According to r2SCAN on r2SCAN+rVV10 geometries, a Pt atom (in C9H15Pt; bonded to 8 C) of the adsorbed product of the step Pt(MeCp)Me3 → C9H15Pt* + H* (Pt(MeCp)Me3 dissociates at a C-H bond of the ring's methyl) on adsorbate-free Ru (0001) facet (surface concentration Γ = 0.99 nm⁻²) (remark: the product may have lower forms; a charge-transfer final state, so the main line may lie higher) has a Q$_{Bader}$ of Pt (final state, incl. core-hole charge) of 0.47 e and a number of electrons gained by the adsorbate on core-hole formation from Bader analysis, which overestimates the charge transfer of 0.93.
According to HISS + one-dimensional multiphonon theory with HSE06 coupling, an Au$_{i}$ center in alpha-Al$_2$O$_3$ (total spin moment of 0 μB in the +1 charge state and 1 μB in the 0 charge state, with a metastable structure in the 0 charge state) (remark: one charge is never the lowest (negative U); it has rearranged away from the named sites; from an extrapolated curve; near or past the s-wave limit, so it only shows fast capture; such values missed their lab check badly, and real capture can be far faster) has an electron trapping cross-section at 300 K, direct multiphonon mechanism, trap charge +1 before capture of 5.9e-12 cm².